DFT results

crystal	case	method	remark	Gibbs energy rise at 25 °C (between the two points that set ωB97M-V's barrier) [kJ/mol]
breaking of the Ge-Si bond in a cluster model of SiGe, GeH2(SiH3)-SiH3, on reaction with HF in the aqueous phase	6 additional explicit water molecules, 1 M etchant, direct pathway without adduct formation	B3LYP-D4/C-PCM	this method missed its lab check; ωB97M-V's barriers for Ge and SiGe are far above those from measured etch rates	178.2
the aqueous cleavage of the Si-O bond of Si(OH)3-OC(O)CH3 (a cluster model of deposited SiO2) by OH⁻	3 further explicit waters, etchant at 1 mol/L, associative path	B3LYP-D4/C-PCM	this method missed its lab check	64.8
water attack on the SiN_x model cluster SiF3-NHSiH3 in the aqueous phase with rupture of the Si–N bond	1 additional explicit water molecule(s), neat water, associative pathway	B3LYP-D4/C-PCM	this method missed its lab check; ωB97M-V's Si-N barriers are far below those from measured etch rates	57.1
the aqueous cleavage of the Si-O bond of SiF3-OSn(OH)3 (a cluster model of a silicate of Sn) by acid hydrolysis with H3O⁺	3 further explicit waters, etchant at 1 mol/L, associative path	B3LYP-D4/C-PCM	this method missed its lab check; a structure keeps a stray imaginary mode; the metal has fewer neighbors than in many solids, so may react far more easily than its film; the metal may hold too few waters; forms with a further bridge, which can be much lower, were left out	44.2
attack by two HF(aq) on the SiN_x model cluster Si(NH2)F2-N(SiH3)2 with rupture of the Si–N bond	3 more waters included explicitly, 1 mol dm⁻³ etchant with its components already associated, proceeds associatively	B3LYP-D4/C-PCM	this method missed its lab check; rough, as its top isn't a saddle; ωB97M-V's Si-N barriers are far below those from measured etch rates	35.4
Y silicate Y-O scission by H2O2(aq) (cluster model Y(OH)2(H2O)-OSi(OH)3, no O-O scission)	microsolvated by 3 extra waters, 1 mol/L etchant, metal binds the entering ligand first	B3LYP-D4/C-PCM	this method missed its lab check; the metal has fewer neighbors than in many solids, so may react far more easily than its film; the metal may hold too few waters; ωB97M-V's barriers on metals are below measured ones; forms with a further bridge, which can be much lower, were left out	33.9
solution-phase Si-Si bond oxidation of SiH2(SiH3)-SiH3 (Si cluster model, oxidizer: H2O2, solvent: water)	oxidation in a single concerted step, etchant 1 M, no additional explicit water	B3LYP-D4/C-PCM	this method missed its lab check	166.8
Si–H bond of the SiGe model cluster Si(GeH3)3–H oxidized by aqueous H2O2 in the presence of F⁻	multi-step oxidation pathway, 3 extra explicit waters, 1 mol L⁻¹ pre-associated etchant	B3LYP-D4/C-PCM	this method missed its lab check	133.1